crystal	symmetry	method	remark	result
RuSiO$_5$	P2	r2SCAN+U	-	total magnetic moment per atom 0.00 μ_B/atom
TbPtIn	P$\bar{6}$2m	DFT-r2SCAN	-	volume per atom 21.7 Å³ per atom
HfMo$_2$O$_6$	P4$_2$/mnm	DFT-r2SCAN	-	calculated density 7.29 g/cm3; formation energy ΔE$_{cp}$ relative to the most competing phases 116 meV per atom; crystal binding energy relative to isolated atoms 6.41 eV atom⁻¹; DOS(E$_F$) 0.24 per eV per atom
H$_6$B$_8$O$_{15}$ (100) surface	Aem2	r2SCAN+rVV10	-	γ$_{surf}$ 0.48 J/m^2
SrCoMoN$_3$	P2$_1$/c	r2SCAN+rVV10	-	calculated density 5.33 g/cm3; formation energy ΔE$_{cp}$ relative to the most competing phases 109 meV per atom; crystal binding energy relative to isolated atoms 5.17 eV atom⁻¹
MgTiNi$_2$	Fm$\bar{3}$m	DFT-r2SCAN	-	formation energy -0.27 eV atom⁻¹
Bi3NiO6	P-1	r2SCAN+U+rVV10	-	calculated density 8.52 g/cm3; formation energy ΔE$_{cp}$ relative to the most competing phases 59 meV per atom
MoAgAsS	P3m1	r2SCAN+rVV10	-	total magnetic moment per atom 0.00 μ_B/atom
LaTiBi	P4/nmm	DFT-r2SCAN	-	formation energy -0.62 eV atom⁻¹
CaMnAl$_2$O$_6$	C2/m	r2SCAN+U	-	total magnetic moment per atom 0.00 μ_B/atom
SrBeI4	I41/a	DFT-r2SCAN	-	B$_0$ 24 GPa
magnetoplumbite-type SrAl$_{12}$O$_{19}$ (10$\bar{1}$1) surface	-	DFT-r2SCAN	may be polar	γ$_{surf}$ 2.34 J/m^2
Bi$_2$Cu$_2$O$_5$	C2/m	r2SCAN+rVV10	-	total magnetic moment per atom 0.00 μ_B/atom
PdCr2Se4	P-1	r2SCAN+rVV10	-	formation energy -0.66 eV atom⁻¹
Ba2Ni2O5	I41/amd	DFT-r2SCAN	-	total magnetic moment per atom 0.00 μ_B/atom
bct Fe$_3$B	-	DFT-r2SCAN	-	formation energy -0.14 eV atom⁻¹